formula, space group, case, theory, remark, result
"monoclinic Hf0.5Zr0.5O2 of space group P21/c doped with Gd (6.25% of cation sites) and Ce (3.12% of cation sites), compensated by vacancies on 1.56% of O sites", -, "0 GPa, Zr15Hf14Gd2CeO63 quasirandom supercell, single configuration", HSE06 on r²SCAN+rVV10 geometries, not checked against measurements; 4f levels left out, "HOMO offset relative to the polar orthorhombic Pca2_1 phase, with levels aligned at the anions 0.01 eV; E_CBM − E_CBM(polar Pca21 phase), aligned at the anions 0.21 eV"
the reaction 5/8 WSi2(s) + WCl5(g) → 13/8 W(s) + 5/4 SiCl4(g), -, -, RPBE//rev-vdW-DF2, "this method missed its lab check, putting depositions too far uphill", reaction energy without zero-point or thermal corrections -2.33 eV; Gibbs free energy change at 200 °C for gaseous reactants and products each at 1 bar -2.37 eV; Gibbs free energy change at 300 °C for gaseous reactants and products each at 1 bar -2.37 eV; Gibbs free energy change at 400 °C for gaseous reactants and products each at 1 bar -2.38 eV
wz-Al0.67Sc0.33N with a cation-site In concentration of 2.08%, -, "0 GPa, Al31Sc16InN48 quasirandom supercell, single configuration", HSE06, the same calculation in r2SCAN+rVV10 missed its lab check, square of the thickness-mode electromechanical coupling factor kt 20.9 %
tantalum metal (Ta), Im-3m, "oxygen atoms inserted at random interstitial positions, N_defects/N_sites = 3.0/100, static ions, directional average", r²SCAN + Kubo-Greenwood on PBEsol geometries, not checked against measurements, residual resistivity ρ0 13.8 uOhm cm; residual resistivity per unit defect concentration 4.6 μΩ cm per % of sites
the reaction CCCH2O* → CCCHO* + H* on Cu(111), -, -, harmonic transition-state theory on rev-vdW-DF2, this method missed its lab check on barriers, "base-10 logarithm of the forward reaction rate constant in s⁻¹ at 200 °C 3.5; base-10 logarithm of the forward reaction rate constant in s⁻¹ at 300 °C 5.2; base-10 logarithm of the forward reaction rate constant in s⁻¹ at 400 °C 6.5; log10 kb (s⁻¹ per site, unit coverages) at 300 °C 5.0"
clean InN (11-20), -, "reaction Ge (adatom) + In (top layer) → Ge (top layer) + In (adatom) (an adatom's exchange into the top layer), 1.40 nm² supercell", r²SCAN+rVV10, -, ZPE contribution to the activation energy -0.01 eV; zero-point vibrational contribution to the energy of reaction 0.01 eV
CH3NH2* → CH2NH2* + H* on Ru(0001), -, -, harmonic transition-state theory on rev-vdW-DF2, this method missed its lab check on barriers, "base-10 logarithm of the forward reaction rate constant in s⁻¹ at 200 °C 6.4; base-10 logarithm of the forward reaction rate constant in s⁻¹ at 300 °C 7.4; base-10 logarithm of the forward reaction rate constant in s⁻¹ at 400 °C 8.1; log10 kb (s⁻¹ per site, unit coverages) at 300 °C 5.2; log10 of the reaction probability per incident gas molecule at 300 °C 0.0"
"GaN(0001), with OH on three in four of the top Ga atoms and H2O on the rest", -, "reaction O-H* + MoO2Cl2 → O-MoO2Cl* + HCl (first ligand exchange), 1.05 nm² supercell", r²SCAN+rVV10, other bonds change too; the polar slab has an unscreened field, Mo-O bond length of the newly formed bond in the product 1.83 angstrom
diamond-cubic Ge, Fd-3m, "N on Ge's site next to interstitial O, in its lowest form at each charge", HSE06, -, "algebraically smallest eigenvalue of Pij, the elastic dipole tensor, in the -1 charge state with EF at the valence-band edge (positive if the crystal expands) -13.7 eV; intermediate principal double-force moment of the defect (elastic dipole, positive = expansive), charge -1, Fermi level at the top of the valence band -4.7 eV; largest principal elastic dipole component, q = -1, Fermi level referenced to and set at the VBM (positive sign for lattice dilation) 9.1 eV"
monoclinic HfO2, P21/c, "interstitial B, charge 0, spin 1/2, about C1 symmetry, nucleus: Hf with 7 O at 2.06 to 2.36 Å and 1 B at 2.39 Å, 2.39 Å from the atom with the most spin", HSE06, "hardly checked against measurements for such a metal; this charge is never the stable one; the orbital term is left out, and may be large; the isotropic part lacks core polarization", ¹⁷⁷Hf Fermi contact hyperfine interaction -24.6 MHz; ¹⁷⁷Hf anisotropic hyperfine parameter b (A∥ = a + 2b) -0.86 MHz
Si3N4/Al0.25Ga0.75N (polar faces), -, "Al dangling bond (backed by three N) (charge +1; 1.2 Å into the Al0.25Ga0.75N from the interface at the metal face (0001) of Al0.25Ga0.75N; nearest its centre are Al at 0.0 Å, N at 1.8 Å and N at 1.8 Å) in a stack", PBEsol on HSE06 geometries, atoms' shifts narrowly missed their lab check; one small model of the interface, "initial-state Al 2p binding energy shift due to the defect, for a single atom 0.0 Å from the defect centre 1.44 eV; initial-state N 1s core-electron binding energy shift (ΔCEBE) induced by the defect on one atom lying 1.8 Å from its centre, the lower in value of 2 classes at that radius 0.50 eV; defect-induced initial-state N 1s binding-energy shift averaged over 2 atoms 1.8 Å from the defect center (higher-valued of 2 site types at that distance) 0.65 eV; initial-state N 1s binding energy shift due to the defect, for a single atom 2.5 Å from the defect centre 0.73 eV; initial-state Al 2p binding energy shift due to the defect, for a single atom 2.8 Å from the defect centre 0.52 eV; initial-state Ga 2p core-electron binding energy shift (ΔCEBE) induced by the defect on one atom lying 2.8 Å from its centre, the lower in value of 2 classes at that radius 0.50 eV"
BaSnO3 in its perovskite form, -, "(111) film at 0% biaxial strain, space group Pm-3m", r²SCAN+rVV10, not checked against measurements, fraction of O character at the top of the valence band 0.99; fractional contribution of tin to the conduction band edge 0.70; fractional contribution of oxygen to the conduction band edge 0.29
reaction Cu(hfac)2* → Cu(CF3C(O)CC(CF3)O)(hfac)* + H* on Al-terminated θ-CuAl2(001) precovered with 1.1 hfac per nm², -, "1.83 nm² cell, hfac: hexafluoroacetylacetonate", rev-vdW-DF2, "the surface itself rearranges; the layer rearranges into a higher form than its reference, and a lower one may exist", "transition-state C–H bond length for the bond being broken 1.92 angstrom; imaginary frequency of the transition state (magnitude, rigid slab) 885 1/cm; net QTAIM charge on the adsorbate in the transition state -5.58 e; ZPE correction to Ea,fwd -0.26 eV"
the reaction 4 IrAl(s) + IrH(PF3)4(g) → 4 AlF3(s) + 2 Ir2P(s) + IrP2(s) + 1/2 H2(g), -, -, optB88-vdW//rev-vdW-DF2, "this method missed its lab check, putting depositions too far uphill", reaction energy without zero-point or thermal corrections -17.66 eV; Gibbs free energy change at 200 °C for gaseous reactants and products each at 1 bar -16.27 eV; Gibbs free energy change at 300 °C for gaseous reactants and products each at 1 bar -15.98 eV; Gibbs free energy change at 400 °C for gaseous reactants and products each at 1 bar -15.69 eV
hydrogenated amorphous silicon carbonitride (SiCN:H) with 39% H (modelled as Si36N22C28H54), -, "reaction Si-CH3 + H2 → Si-H + CH4 of one molecule with one Si-CH3 bond, at one 1.86 Å bond picked for a low transition state, with the attacked Si bonded to 3 N and 1 C, and the leaving C to 3 H and 1 Si at angles of 109°, 112° and 113° to the bond", rev-vdW-DF2 on r²SCAN+rVV10 geometries, "barely checked against measurements; the glass is a bond-switching model; other bonds change too; probably about 0.2 eV too low, to judge by coupled cluster on molecules", E(TS) − E(free molecule) − E(empty glass) 2.54 eV; ΔE‡ relative to the molecule's lowest minimum beside the bond 2.66 eV
conversion of [Cu(H2O)4]⁺ plus C2H7NO to [Cu(C2H7NO)(H2O)]⁺ plus 3 H2O in aqueous medium, -, "ligand, in any protonation state: ethanolamine", r²SCAN-D4/SMD//B3LYP-D4 with 12 explicit outer waters, the same calculation in ωB97M-V/SMD missed its lab check; the method's mean absolute error on like measurements is 1.9 log units, log10 K_assoc at T = 25 °C 4.4